1. Mg3Y3Pt2Al (P31m, No. 157): HISS near-Fermi-level density of states (DOS, window half-width ≈ 0.4 eV) 0.565 states/eV per atom
2. CrSeI (Pmmn), sheet, 1 layer: r²SCAN+rVV10 E_vac − E_CBM 5.33 eV
3. Zr2Br3Cl3 (P-62m, No. 189), I_Cl, substituted fraction x = 1/9: rVV10 near-Fermi-level density of states (DOS, window half-width ≈ 0.4 eV) 0.663 states/eV per atom
4. In4N3As (P3m1), (11-20) surface, 5.5 Å film: N12 valence band maximum below the vacuum level 4.70 eV
5. FeGa3 (P42/mnm, No. 136), Bi_Ga (3-fold site), substituted fraction x = 1/24: HISS calculated maximum gap around the Fermi energy 0.632 eV, calculated energy gap between occupied and unoccupied states 0.632 eV
6. Pt4Pd5Zn4 (I4/m), (110) surface, 6.8 Å film: r²SCAN work function φ 4.97 eV
7. TiNbMnRu, (110) surface slab, ≈9-Å-thick layer: r²SCAN near-Fermi-level density of states (DOS, window half-width ≈ 0.2 eV) 0.693 states/eV per atom
8. Cu3AgCd2Ge2S2Te6 (P1, No. 1): r²SCAN average volume per atom 27.0 Å^3/atom
9. MnAl2Ge(001) surface (Cmcm, No. 63), 7.9 Å thin film: PBEsol work function φ 3.70 eV
10. MgAg2Zn (Fm-3m, No. 225), Cd_Mg, substituted fraction x = 1/8: SevenNet-0 (machine-learned potential) substitutional energy 0.49 eV
11. Pd4Au3Sn2 (C2/m, No. 12): r²SCAN average volume per atom 17.0 Å^3/atom
12. GeO2(100) surface (C2/m, No. 12), 13.7 Å thin film: LDA E_vac − E_CBM 6.23 eV
13. BeCd2SeTe2 (I-4m2, No. 119): r²SCAN+D3(BJ) calculated band gap 1.42 eV
14. Ti4CuAg5 (Amm2, No. 38): HSE06 near-Fermi-level density of states (DOS, window half-width ≈ 0.4 eV) 0.458 states/eV per atom, spin polarization near the Fermi level 3.08 %, largest on-site spin moment 1.041 μ_B
15. MgZn2S2Se(010) surface (Imm2, No. 44), 11.8 Å thin film: vdW-DF2 (remark: doubtful: it includes the strain energy of another functional's geometry) specific surface energy 0.57 J/m^2
16. TlAsF6(11-20) surface (R-3, No. 148), 11.3 Å thin film: HSE06 valence band maximum below the vacuum level 9.99 eV